## Mn1 S3 Sr1 (space group P6_3mc, no. 186)
r2SCAN results
remark: doubtful: it includes the strain energy of another functional's geometry
formation energy: -1.35 eV/atom

## ordered ReS0.5Se1.5 (space group P3m1, no. 156)
LDA results
remark: doubtful: it includes the strain energy of another functional's geometry
formation energy: -0.22 eV/atom

## ScInAlN3 (space group C2/m)
LDA results
formation energy: -1.17 eV/atom

## Co1 Ni1 Si2 (space group Pmn2_1, no. 31)
PBEsol results
formation energy: -0.62 eV/atom